Simulation summary

CdZn2SeTe2 (P2), uniaxial strain ∥ [010]: +1.2% by DFT (PBEsol) => lowest optical phonon at the zone centre (negative if imaginary) 23.08 cm⁻¹
Ba3SrZn2P2Sb2 (Pm) by DFT (r2SCAN) => lowest optical phonon at the zone centre (negative if imaginary) 46.60 cm⁻¹
BeAg2SnTe4 (I-42m) by DFT (PBEsol) => lowest optical phonon at the zone centre (negative if imaginary) 37.24 cm⁻¹
NbMo5 (Cmmm) by DFT (PBEsol) => lowest optical phonon at the zone centre (negative if imaginary) 170.3 cm⁻¹, electron-phonon coupling constant λ 0.315, electrons' mean free path at 300 K 14.78 nm
3R-MoSe2, uniaxial strain ∥ [11-20]: -1% by r2SCAN+D3(BJ) => lowest optical phonon at the zone centre (negative if imaginary) 171.2 cm⁻¹
Ni3InSn2 (P6/mmm), +3% biaxial (0001) strain at constant perpendicular cell length by DFT (r2SCAN) => lowest optical phonon at the zone centre (negative if imaginary) 87.45 cm⁻¹
TaIr (Cmcm) by MACE-MPA-0 (machine-learned potential) => lowest optical phonon at the zone centre (negative if imaginary) 74.83 cm⁻¹
NbNi4Ga (C2/m), biaxial ε_∥ = +1%, (010) plane by DFT (r2SCAN) => lowest optical phonon at the zone centre (negative if imaginary) 111.2 cm⁻¹
YZnPO (R-3m) by DFT (PBEsol) => lowest optical phonon at the zone centre (negative if imaginary) 84.40 cm⁻¹
Sr2PdZn (R3m) by DFT (PBEsol) => lowest optical phonon at the zone centre (negative if imaginary) 71.94 cm⁻¹, resistivity from phonons at 300 K (in the basal plane) 14.87 μΩ cm, resistivity from phonons at 300 K (along c) 15.70 μΩ cm, electron-phonon coupling constant λ 0.192, electrons' mean free path at 300 K 13.45 nm
ZrCr2 (Fd-3m), same cell size and shape as TaCr2 by SevenNet-l3i5 (machine-learned potential) => lowest optical phonon at the zone centre (negative if imaginary) 194.1 cm⁻¹
Zr2TaNbGe2 (Immm), +3% biaxial strain in the (001) plane, other dimensions held by PET-OMat-S (machine-learned potential) => lowest optical phonon at the zone centre (negative if imaginary) 98.07 cm⁻¹